DFT results

## NiAs-type ZrTe [P63/mmc], (11-20) surface, 7.5 Å film
PBE results
electronic DOS in a window of about ±0.4 eV centered on the Fermi energy: 0.688 states/eV per atom

## AlIn₂P₂Sb [P3̄m1, no. 164]
PBEsol results
electronic DOS in a window of about ±0.4 eV centered on the Fermi energy: 0.368 states/eV per atom

## CuPt-ordered Ga2AsSb [R3m]
PBEsol results
remark: doubtful
electronic DOS in a window of about ±0.4 eV centered on the Fermi energy: 0.042 states/eV per atom

## Al₈NiCuMo₂ [P4/mmm, no. 123]
LDA results
electronic DOS in a window of about ±0.4 eV centered on the Fermi energy: 0.189 states/eV per atom

## ZrTiSi4 [Amm2], Sb substituting for Si (site 4 of 4), 1 in 20
r²SCAN results
electronic DOS in a window of about ±0.4 eV centered on the Fermi energy: 0.293 states/eV per atom

## Ni₂CoSi₆ [C2/m, no. 12], neutral Co vacancy defect, 36-site supercell
WC results
electronic DOS in a window of about ±0.4 eV centered on the Fermi energy: 0.260 states/eV per atom

## GaAg₂Sr [R3̄m, no. 166], Ca incorporated on the Sr sublattice, 25% Ca substitution
PBE results
electronic DOS in a window of about ±0.4 eV centered on the Fermi energy: 0.479 states/eV per atom

## GaSc₃C [Pm3̄m, no. 221], neutral Ga vacancy defect, 35-site supercell
PBE results
electronic DOS in a window of about ±0.4 eV centered on the Fermi energy: 0.436 states/eV per atom

## Pd₄Se₃S₅ [R3, no. 146]
PBE results
electronic DOS in a window of about ±0.4 eV centered on the Fermi energy: 0.560 states/eV per atom

## Nb₂TaHf₃N₆ [P3m1, no. 156], S incorporated on the N sublattice (site 1 of 6), 16.7% S substitution
r²SCAN results
electronic DOS in a window of about ±0.4 eV centered on the Fermi energy: 0.313 states/eV per atom

## WReS2TeSe [Pm]
r²SCAN+rVV10 results
electronic DOS in a window of about ±0.4 eV centered on the Fermi energy: 0.394 states/eV per atom

## ZnCrMg₆O₈ [P4/mmm, no. 123], N incorporated on the O sublattice (next to 4 Mg and 2 Zn), substituted fraction x = 1/16
LDA results
electronic DOS in a window of about ±0.4 eV centered on the Fermi energy: 0.047 states/eV per atom
spin polarization around the Fermi energy: 77.88 %
total spin magnetic moment of the cell: 7.001 μB
maximum spin magnetic moment on a single atom: 3.170 μB